DFT results

[r²SCAN] ScCo2Ga in P4/mmm: Bader volume averaged over Sc sites = 9.7 Å^3, Bader volume averaged over Co sites = 14.6 Å^3, Bader volume averaged over Ga sites = 14.9 Å^3
[r²SCAN] rhombohedral Mg4AuSn in R-3m, #166: computed energy gap = 0.0 eV
[r²SCAN] hexagonal NiCuSi in P63/mmc, #194: reflection dip wavelength λ_dip = 650 nm, reflectance R(λ_dip) = 47 %
[r²SCAN] monoclinic K3Ag2Zr4F23 in P21/c, #14: effective valence band density of states (300 K) = 1.1e+21 per cm³, splitting between the top valence band and the next same-spin band = 0.00 eV, energy offset to the valence-band maximum of the other spin channel = 0.04 eV
[r2SCAN+SOC] KCd4AsP2 in R-3m: r2SCAN Eg w/ SOC = 0.27 eV
[r²SCAN] orthorhombic Sc2CrB6 in Pbam, #55: imaginary part of the interband dielectric function at 3 eV = 15, imaginary part of the interband dielectric function at 5 eV = 8.1
[r2SCAN+U] triclinic Ni5(SeO3)4Br2 in P-1, #2: Bader volume averaged over Ni sites = 9.9 Å^3, Bader volume averaged over Se sites = 16.2 Å^3, Bader volume averaged over Br sites = 35.3 Å^3, Bader volume averaged over O sites = 12.8 Å^3
[r²SCAN] monoclinic Cs2Cu(CO3)2 in C2/m, #12: minimum C–O interatomic distance = 1.25 Å, minimum Cu–O interatomic distance = 1.94 Å, minimum Cs–O interatomic distance = 3.02 Å
[r2SCAN+rVV10] C10H8CoN2S2 in C2/c: ⟨q_Bader⟩(N) = -1.36 e, ⟨q_Bader⟩(H) = 0.08 e, ⟨q_Bader⟩(Co) = 1.06 e, ⟨q_Bader⟩(C) = 0.17 e, ⟨q_Bader⟩(S) = -0.31 e
[r2SCAN shifted to the HSE06 gap] monoclinic Rb2KPbF8 in P2/m, #10: absorption threshold for vertical transitions at α = 1 μm⁻¹ = 4.16 eV, computed energy difference ΔE (absorption onset minus band gap) = 0.09 eV, absorption threshold for vertical transitions at α = 10 μm⁻¹ = 5.32 eV, α_direct at λ = 589 nm = 0.00 per μm, η_max of an ideal 0.5 μm thick solar cell (direct transitions only) = 0.0 %
[r2SCAN+rVV10] orthorhombic gadolinium oxynitrate in Aem2, #39: magnitude of e²qQ/h at the N site = 0.600 MHz, position of the highest-frequency peak in the nitrogen NQR spectrum = 0.536 MHz
[r²SCAN] tetragonal CaZrTaIr2 in I-4m2, #119: reflectivity for light of wavelength 450 nm = 40 %, reflectivity for light of wavelength 550 nm = 38 %, reflectivity for light of wavelength 633 nm = 44 %, reflectivity for light of wavelength 650 nm = 44 %